Computed values

[optB88-vdW//rev-vdW-DF2] elementary step H₂* → 2H* on Mo(110) with an O precoverage of 8.0 × 10¹⁴ atoms/cm², 1.12 nm² cell (remark: the same calculation in rev-vdW-DF2 missed its lab check on clean surfaces' barriers; getting through the layer probably has a higher barrier): activation energy from the adsorbed reactant = 0.06 eV, activation energy of the reverse reaction from the separately adsorbed products = 0.78 eV, transition-state level on the energy profile, with the gas-phase reactant as zero = -0.04 eV
[optB88-vdW//rev-vdW-DF2] cyclo[C(CH₂CH₃)CH₂CH₂CH₂CH₂]* + * → cyclo[C(CH₂CH₃)CH₂CH₂CH₂CH]* + H* over Ru(0001) (remark: the same calculation in rev-vdW-DF2 missed its lab check; the saddle is mainly another motion than the bond's breaking): activation energy from the adsorbed reactant = 0.22 eV